First-principles data

| compound | case | functional | remark | result |
|---|---|---|---|---|
| BSG (Si30B8O72, B:Si = 4:15) | one NH3 molecule, at one cell's bottleneck, in a ring of 7 Si, 1 B and 8 O atoms, centred 1.77 Å from the nearest atom of the undisturbed glass, closest contact H to O 2.14 Å, at the transition state | r²SCAN+rVV10 | the glass is a bond-switching model; a lower path may be missing | total Bader charge of the molecule 0.03 e; longest molecular bond length 1.020 Å; maximum displacement d_max of any glass atom 1.05 Å; glass deformation energy E_def 0.45 eV |
| aqueous Si-N bond scission in Si(OH)3-NH2 (a cluster representing silicon nitride) by H3PO4 in the presence of H3O⁺ | 3 further explicit waters, etchant at 1 mol/L, its parts already together, associative path | ωB97M-V/C-PCM//B3LYP-D4 | this method missed its lab check; ωB97M-V's Si-N barriers are far below those from measured etch rates | maximum Gibbs energy rise from the reactants or any minimum to a later transition state at 25 °C 25.7 kJ mol⁻¹; log10 of the per-bond transition state theory rate in s⁻¹ at 25 °C with 1 M preformed etchant complex 8.3 |